Simulation summary

Zr3Se in P4_2/n was studied in r2SCAN+D4, where its density ρ equals 7.14 g/cm^3, its ΔE vs. competing phases equals 5 meV per atom and its DOS at EF equals 0.65 per eV per atom.

W2O3I4 in C2/m was studied in r2SCAN+D4, where its density ρ equals 6.55 g/cm^3, its ΔE vs. competing phases equals 11 meV per atom and its DOS at EF equals 0.29 per eV per atom.

Ta2Te in P4/nmm was studied in r2SCAN+rVV10, where its density ρ equals 12.58 g/cm^3, its ΔE vs. competing phases equals 2 meV per atom, its cohesive energy equals 6.65 eV per atom and its DOS at EF equals 0.82 per eV per atom.

ZnSrCl4 in I4_1/a was studied in r2SCAN, where its density ρ equals 3.21 g/cm^3, its ΔE vs. competing phases equals -6 meV per atom and its cohesive energy equals 3.51 eV per atom.